FeCo2Al4 (I4/mmm); PBEsol+SOC; total magnetic moment per atom 0.02 μB/atom
CsLi2F3 (Immm); HSE06; V/N 13.7 Å³/atom
Zr3S2Se4 (P-3m1), -2% biaxial strain parallel to (0001); HISS; computed band-gap energy 0.91 eV
MgHgZn2Se4 (P3m1); AM05; m_e* 0.07 m_e
TaNb3C4 (Pm-3m); SevenNet-0 (machine-learned potential); lowest Γ-point phonon frequency excluding acoustic modes (imaginary reported as negative) 77.31 cm⁻¹
kesterite Cu2ZnGeS4 (I-4), +3% biaxial strain parallel to (110); GGA-PBEsol; V/N 18.9 Å³/atom
ScPtZn (P-62m); HISS+SOC; V/N 17.4 Å³/atom
MgRuSi2O6 (C2/m); GGA-PBEsol; V/N 10.5 Å³/atom
Ni6InSn5 (R32); GGA-PBEsol; computed band-gap energy 0.00 eV
LuSc3In4 (I4/mmm); r²SCAN; lowest Γ-point phonon frequency excluding acoustic modes (imaginary reported as negative) 37.01 cm⁻¹
Hf2H4SeS3 (Cm); r2SCAN+D3(BJ) (remark: doubtful); m_e* 0.62 m_e
YZnP (P-6m2); HISS (remark: without LO-TO splitting); highest optical phonon frequency at Γ 346 cm⁻¹